Calculated properties

* O vacancy with added N near the amorphous Al₂O₃/amorphous In₃GaZn₂O₈ interface, at a depth of 2.6 Å in amorphous In₃GaZn₂O₈ from interface 1: r²SCAN (remark: one site in one model; one charge is only metastable; the glass itself may hold the carrier; the defect moves or rebonds away from this site; includes a wider rearrangement of the stack; the same calculation in HSE06 missed its lab check) defect level (+4/+3) above EV of a-In₃GaZn₂O₈ 1.30 eV
* zinc substituting for hafnium near the interface of amorphous HfO₂ on amorphous In₃GaZn₂O₈, within a-HfO₂, 2.0 Å beyond interface 1, first shell of 8 O: HSE (remark: one site in one model; includes a wider rearrangement of the stack; involves a charge at which the stack's own anions bond to each other; not converged with the cell's size; this method missed its lab check) defect level (+2/0) above EV of a-In₃GaZn₂O₈ 1.22 eV, (+2/0) charge transition level below the CBM of amorphous In₃GaZn₂O₈ 1.04 eV, defect level (+2/0) above EV of a-HfO₂ 1.66 eV, (+2/0) charge transition level below the CBM of amorphous HfO₂ 3.90 eV, defect level (0/-2) above EV of a-In₃GaZn₂O₈ 1.54 eV, (0/-2) charge transition level below the CBM of amorphous In₃GaZn₂O₈ 0.72 eV